First-principles data

DD-RSH-CAM predicts that a Sc atom occupying a Si lattice site in sinoite (Si2ON2) (remark: less sure for a partly filled d or f shell; a lower state may be missing; the host's gap may be too wide; this method missed its lab check) has a (+1/0) level relative to the valence band maximum of 1.19 eV, a donor ionization energy (+1/0) of 6.92 eV, an acceptor ionization energy (0/−1) of 1.92 eV, a (0/−1) level's depth below the conduction band minimum of 6.19 eV, a (−1/−3) level relative to the valence band maximum of 7.37 eV and a (−1/−3) level's depth below the conduction band minimum of 0.74 eV.